Calculated properties

CsNaPd4Ge4 (Pmc21), (100) slab by r2SCAN meta-GGA => surface energy 0.3 J/m²
Ba3BiBO3 (P-421m), (110) surface by r2SCAN+rVV10 (remark: may be polar) => surface energy 1.1 J/m²
BaNiN (P42/mmc), (100) slab, another termination by r2SCAN+rVV10 => surface energy 1.2 J/m²
KLaPt4 (R-3m), (0001) slab by r2SCAN+rVV10 => surface energy 1.0 J/m²